Simulation summary

GW (G0W0@PBE) gives 2H-SiGe a calculated direct band gap of 1.051 eV.